First-principles data

| formula | space group | functional | calculated bandgap [eV] |
|---|---|---|---|
| HfZrS3Se | No. 6 | HSE06+D3(BJ) | 1.21 |